First-principles data

[r²SCAN] AgAlGeSe4 (I-4), neutral Se vacancy: change of the net moment by a vacancy = 0.00 μB
[DD-RSH-CAM] β-aluminium trifluoride: calculated excess of the least direct gap over the band gap by DD-RSH-CAM = 0.00 eV
[r²SCAN] WCoGdNaO6 (#4): largest atomic moment = 6.86 μB, magnetisation = 0.00 T, lead of parallel spins over the best other order = -4 meV per magnetic atom
[r²SCAN] Lu7Y8RuO32(130) surface (#8): surface energy = 1.06 J/m2